Simulation summary

Cl-terminated Si(111) with one Cl per top-layer Si atom, etch step (*Si)SiCl3 + *Si-Cl → *Si-*Si + SiCl4(g), where the two that stay were already bonded before the step (SiCl4 leaving, with a neighbour's Cl; once the site has reacted with 2 HCl), 1.15 nm² supercell
functional: RPBE//r2SCAN+rVV10
remark: r2SCAN+rVV10 missed its lab check on desorption; a better way to the gas may need less; includes the strain of a crowded layer
E_des(product): -0.39 eV

amorphous HfO2 with 6.7 F per nm², etch step *HfF5 + *O + HF(g) + HF(g) → *HfF5-F + *O-H + HF(g) (HF splitting its H-F bond over HfF5 and O, with a second HF as the proton's relay), at a site where one Hf atom starts bonded to F at 1.89, F at 2.06, F at 2.09, F at 2.15, F at 2.16, O at 1.96 Å, 1.19 nm² cell
functional: rev-vdW-DF2//r2SCAN+rVV10
remark: not checked against measurements; a better way to the gas may need less; one patch of a glass that a learned potential made; one site of one small amorphous model; the surface is metastable, as it has a lower form
E_des(product): 0.87 eV

Ge(110) surface with each topmost Ge atom bonded to one H atom, etch step (*Ge)(*GeH)2GeH + HBr(g) → (*Ge)(*GeH)2GeBr + H2(g) (HBr replacing H), cell area 1.36 nm²
functional: r2SCAN+rVV10
remark: not checked against measurements; includes a rearrangement after desorption
E_des of the gaseous product: -0.60 eV

amorphous SiO2 with 4.1 OH per nm², etch step (*O)3Si(OH) + H2O(g) + NH3(g) → (*O)2Si(OH)2 + *OH + NH3(g) (H2O breaking the Si-O back bond, with NH3 as the proton's relay), at the Si that starts bonded to O at 1.59, O at 1.62, O at 1.64 and O at 1.65 Å, whose 1.62 Å bond breaks, 1.45 nm² cell
functional: r2SCAN+rVV10
remark: not checked against measurements; a better way to the gas may need less; one patch of a glass that a learned potential made; one site of one small amorphous model; the surface is metastable, as it has a lower form
E_des of the gaseous product: 0.84 eV

AlN(0001), with three F for every four top Al atoms, etch step *AlF + *N + HF(g) + H2O(g) → *AlF-F + *N-H + H2O(g) (HF splitting its H-F bond over AlF and N, with H2O as the proton's relay), at a site with one N that starts bonded to Al at 1.91, Al at 1.93, Al at 1.94 and Al at 1.95 Å, 1.00 nm² cell
functional: rev-vdW-DF2//r2SCAN+rVV10
remark: not checked against measurements; a better way to the gas may need less; other bonds change too; the polar slab has an unscreened field; the product isn't quite the equation's
E_des of the gaseous product: 2.46 eV

Si0.5Ge0.5(100)-(2×1), with one H on each dimer atom, etch step (*Si)2GeF2 + HF(g) + H2O(g) → (*Si)GeF3 + *SiH + H2O(g) (HF breaking the Ge-Si back bond, with H2O as the proton's relay; once the site has reacted with 1 HF), at a site where one Ge atom starts bonded to F at 1.74, F at 1.76, Si at 2.39, Si at 2.39 Å, 1.22 nm² cell
functional: ωB97M-V//r2SCAN+rVV10
remark: not checked against measurements; a better way to the gas may need less; one random arrangement of the alloy
E_des(product): 0.42 eV

Mo(110) with 3.6 Cl/nm² on the terrace, etch step *MoOCl2 + *Cl → MoOCl3(g) (the Mo is an adatom, and takes Cl from the terrace), 1.12 nm² supercell
functional: r2SCAN+rVV10
remark: not checked against measurements; the open-shell product is less sure; the product is barely a minimum
E_des(product): 5.42 eV

Ir(111) with 1.0 F/nm² on the terrace, etch step *Ir + *F → IrF(g) (the Ir is an adatom, and takes F from the terrace), 1.02 nm² supercell
functional: r2SCAN+rVV10
remark: not checked against measurements; the open-shell product is less sure
E_des(product): 4.94 eV
energy cost of releasing the gaseous product from its lowest adsorbed form found: 6.20 eV